First-principles data

[TaOF₂(OH)₂(H₂O)]⁻ + HF = [TaOF₃(OH)(H₂O)]⁻ + H₂O (aqueous) was studied in ωB97M-V/SMD//B3LYP-D4 with 12 explicit outer waters plus a DLPNO-CCSD(T) correction found without them (remark: not checked against measurements, and ωB97M-V/SMD's mean absolute error on binding constants is 2.5 log units), where its common logarithm of the reaction equilibrium constant at 25 °C equals 6.4.